Q: What does r²SCAN+rVV10 give for AuSbO2 (space group P-1)?
A: The formation energy is -1.1 eV per atom.

Q: What does r²SCAN+U+rVV10 give for Mn2WO7 (space group C2/c)?
A: The formation energy is -1.9 eV per atom.

Q: What does r²SCAN+U+rVV10 give for NiSc2SbO6 (space group P1)?
A: The formation energy is -2.7 eV per atom.

Task: estimate the DFT-r2SCAN result for N<sub>3</sub>V<sub>4</sub> (space group #55).
Answer: formation energy -1.1 eV per atom

Q: What does DFT-HSE06 give for CaIn<sub>6</sub>Na<sub>8</sub>S<sub>16</sub>Ti (space group #10)?
A: The formation energy is -1.1 eV per atom.

Task: estimate the r²SCAN+rVV10 result for Co2NiP (space group I-4).
Answer: formation energy -0.3 eV per atom

Q: What does r²SCAN+U+rVV10 give for Co<sub>2</sub>HfO<sub>6</sub>Sn (space group #98)?
A: The formation energy is -2.1 eV per atom.

Q: What does DFT-r2SCAN give for CsBaLaIrO6 (space group F-43m)?
A: The formation energy is -2.2 eV per atom.